α-cristobalite SiO2(101) with 4.9 single silanols per nm², Si atom (in C4H11O2Si; bonded to H and 2 O, and to O of the surface) of the adsorbed product of the step O-Si(OEt)3* → O-SiH(OEt)2* + MeCH=O (earlier: Si(OEt)4 binds at O-H and loses OEt as EtOH), coverage 0.61 per nm²; r²SCAN on r²SCAN+rVV10 geometries (remark: the product may have lower forms); ground-state Bader charge of Si: 3.07 e; Bader charge on Si in the core-hole state, including the charge of the hole: 3.02 e; extra electrons in the adsorbate's Bader volumes with the core hole relative to the ground state (overestimate of charge transfer): 0.23
pristine (0001) facet of β-phase Si$_{3}$N$_{4}$, surface Si atom (bonded to 3 N, and to O of the adsorbate; 0.2 Å below the adsorbate-free surface's top heavy atom) beside reacted HCOOH (split into OH (on Si) and CHO (on N and Si)), adsorbed at a surface density of 0.67 × 10¹⁴ per cm²; r²SCAN on r²SCAN+rVV10 geometries (remark: the surface is metastable, as it has a lower form; other products may be lower); ground-state Bader charge of Si: 3.10 e; Bader charge on Si in the core-hole state, including the charge of the hole: 3.10 e
CoSi$_{2}$(111) (bare, Si-Co-Si termination), surface Si atom (bonded to 3 Co and 2 Si, and to Cl and W of the adsorbate; 0.1 Å below the adsorbate-free surface's top heavy atom) beside intact adsorbed WOCl4, adsorbed at a surface density of 0.91 × 10¹⁴ per cm²; r²SCAN on r²SCAN+rVV10 geometries (remark: partly dissociated, with a bond stretched by over 18%; at best metastable, as a reacted form is lower); ground-state Bader charge of Si: 0.74 e; Bader charge on Si in the core-hole state, including the charge of the hole: -0.30 e